Computed values

conversion of adsorbed CH2CCH2 and adsorbed oxygen into adsorbed CH2CCH and adsorbed OH on Ru(10-11); RPBE//rev-vdW-DF2; E_TS − E_IS, with the reactants adsorbed separately as the initial state 1.20 eV